DFT-PBE gives Ge2BiSbTe5 in Cm a closest atom–atom distance of 2.756 Å. SevenNet-0 (machine-learned potential) predicts that the (010) face of palladium cobalt silicide (Pd4Co2Si3) in Amm2 (t_film = 10.3 Å) has an E_surf of 1.66 J m-2. DFT-PBEsol gives a neutral missing manganese atom in manganese germanide (Mn3Ge) in P63/mmc (24-atom host supercell) an average outward displacement of the defect's nearest neighbors of -0.015 Å and a displacement d_max of the most displaced host atom of 0.072 Å. hybrid DFT (HSE06) predicts that GeSi3 in R3 has a calculated largest spacing between adjacent energy levels near the Fermi level of 0.992 eV and a calculated E_LUMO − E_HOMO of 0.992 eV. DFT (r2SCAN) predicts that a neutral Cu vacancy in AgCuIn4 in I422 (24-atom cell, from the pure elements) has a formation enthalpy of 0.24 eV. MACE-MPA-0 (machine-learned potential) gives lithium tantalum niobium oxide (Li2TaNbO6) in R3 a compression modulus of 106 GPa. DFT-PBEsol predicts that the (10-10) face of zirconium vanadium nitride (ZrVN2) in R-3m (t_film = 5.4 Å) has an E_vac − E_F of 3.77 eV. DFT (LDA) gives the Fe-Co-Pd compound FeCoPd2 in Pmmm a magnetization M of 1.37 μB/atom.